gas-phase ion-pair formation e⁻ + TiF4(PMe3) → TiF4⁻ + PMe3⁺ + e⁻ by B2GP-PLYP-D3(BJ)//ωB97X-D3(BJ) (remark: not checked against measurements) => thermodynamic energy threshold E$_{thr}$ at 0 K 6.80 eV
aqueous cleavage of the Si-Si bond of Si(OSiH3)(SiH3)2-SiH3 (a cluster model of silicon under its native oxide) by F⁻, 3 additional explicit water molecules, 1 M etchant, associative mechanism by ωB97M-V/SMD//B3LYP-D4 (remark: this method missed its lab check) => electronic energy of the reactant complex relative to the isolated reactants -47.5 kJ/mol, ΔE$_{elec}$ of TS1 (Si-F formation) vs. separated reactants -28.5 kJ/mol, electronic energy of adduct IM1 with respect to the separated reactants -44.0 kJ/mol, E$_{el}$(INT2, bond cleaved, new group on the center) − E$_{el}$(separated reactants) -5.7 kJ/mol, ΔE‡ of TS3 for 2 H transfers, measured from the separated reactants 36.8 kJ/mol, electronic energy of the product complex relative to the isolated reactants -130.3 kJ/mol
single Co adatom on bare α-quartz SiO2(0001), closed by siloxane bridges by rev-vdW-DF2 (remark: the same calculation in r2SCAN+rVV10 missed its lab check on metal adatoms) => atomic adsorption energy with respect to the isolated atom (negative means binding) -0.207 eV
Ti$_5$Si$_3$(0001) slab with Si/Ti termination and a CH adsorbate layer, cell cross-section 1.44 nm^2 by optB88-vdW//rev-vdW-DF2 (remark: not checked against measurements; its magnetic state may differ from rev-vdW-DF2's) => E$_f$ per adsorbate at 2.1 nm⁻² (average, referenced to CH$_4$(g) and H$_2$(g)) 0.30 eV
second transition state in the aqueous cleavage of the Si-Si bond of SiF3-SiH3 (a cluster model of silicon) by HF, 3 further explicit waters, etchant at 1 mol/L, associative path; at this point: Si-O forms, Si-Si breaks and H transfer by B3LYP-D4/C-PCM => length of the Si–Si bond to the leaving group 3.295 angstrom, magnitude of the imaginary frequency ν‡ 162 cm⁻¹
baddeleyite (zirconium(IV) oxide), Na at an interstitial site (Na$_{i}$) by DD-RSH-CAM => shortest Na–O bond length, q = +1 2.03 angstrom, shortest Na–O bond length, q = 0 2.04 angstrom
cation–anion codoped Pca2₁ HfO$_2$ (Al on 12.5% of cation sites, F on 6.25% of anion sites), unstressed, one Hf$_{28}$Al$_4$O$_{60}$F$_4$ SQS, uniform polarization inversion, SA-type oxygen displacement across the cation planes, Pbcm structure on the path by HSE06 on r²SCAN+rVV10 geometries (remark: a more distorted form of the stress-free polar phase is lower) => calculated E$_g$ (at the transition state) 5.69 eV
hydroxylated monoclinic HfO$_2$(001) surface (7.6 bridging OH/nm²), C atom (in C5H7O2; bonded to 3 H and C; one of 2 alike) of reacted acetylacetone (enol) (split into C5H7O2 (on Hf) and H (on O)), 0.95 nm⁻² coverage by r²SCAN+rVV10 (remark: other products may be lower) => r(C-H) 1.09 angstrom, length of the C–C bond 1.50 angstrom, Δz above the uppermost heavy atom of the adsorbate-free surface 2.4 angstrom
gaseous InMe2(SiCl3), name: dimethyl(trichlorosilyl)indium by ωB97M-V without VV10//ωB97X-D3(BJ) (remark: not checked against measurements) => mean electronic polarisability at zero frequency 19.8 Å³
CH$_2$N* -> CH$_2$* + N* on PtSi(011) with Si termination, in the b < a < c setting by r²SCAN+rVV10//rev-vdW-DF2 (remark: the same calculation in rev-vdW-DF2 missed its lab check; the surface itself rearranges; a much lower path may exist) => activation energy from the adsorbed reactant 2.42 eV
gaseous BH3(OMe2)⁺, doublet, cation of: (dimethyl ether)trihydridoboron by ωB97X-D3(BJ) => maximum integrated Hirshfeld spin density on one terminal H atom directly bound to the central B 0.25, Hirshfeld spin population on the dimethyl ether ligand 0.11
reaction Co(iPr-dad)2(g) + 1/2 Si2H6(g) → CoSi(s) + 2 CH3CH(CH3)NCCHNC(CH3)CH3(g) + 7/2 H2(g), iPr-dad: 1,4-diisopropyl-1,4-diazabutadiene by ωB97M-V with measured sublimation enthalpies and rev-vdW-DF2's formation energy of the solid (remark: this method missed its lab check) => reaction enthalpy ΔH at T = 298 K 2.08 eV